Computed values

Compound; System; Functional; Remark; Result; observed
TaSi2 on Si(110), with segregated Ge; -; r²SCAN; -; interface energy 1.58 J/m²; -
tetragonal Mo2N(101) with an orthorhombic Cu2SnTe3(010) overlayer; -; r2SCAN+rVV10; -; shortest distance across 2.53 Å; -
crystalline Ti3HfN4/a-HfO2, with 4.5 interfacial O atoms per nm²; -; r²SCAN; "a learned potential made the glass; this method failed its lab check"; effective work function 4.792 eV; -
orthorhombic Sr2SnS4(100)/cubic LiCl(100) junction; -; r2SCAN+rVV10 with HSE06 band edges; -; "valence offset (film less substrate) 1.72 eV; conduction offset (film less substrate) -2.58 eV"; -
CoSi2(001) contact to Si(001) with a seven-fold interface and sulfur substituted for silicon there; 1.69×10¹⁴/cm²; r²SCAN; "another sort of site lies lower; a lone dopant may differ; an idealized interface; this method failed its lab check"; shift of the electron barrier (doped less clean) -0.16 eV; -
Er on InGaAs2(001); -; r2SCAN with HSE06 band edges; "this method failed a lab check: a barrier's change between two contacts on one III–V crystal; this method failed a lab check: a barrier's change between two nitrides or other such compounds on Si or Ge; 4f levels left out"; "electron barrier -0.41 eV; hole barrier 0.93 eV"; -
cubic Fe(111) with a cubic CaF2(111) overlayer; -; r2SCAN+rVV10; this method missed its lab check; static permittivity of the film along the normal 6.91; -
Cu on GaP(110); -; r2SCAN with HSE06 band edges; "this method failed a lab check: a barrier's change between two contacts on one III–V crystal; this method failed a lab check: a barrier's change between two nitrides or other such compounds on Si or Ge"; "electron barrier 1.23 eV; hole barrier 1.00 eV"; Cu on GaP: Schottky barrier for electrons = 1.2 eV (298 K, chemically prepared surface, photoresponse)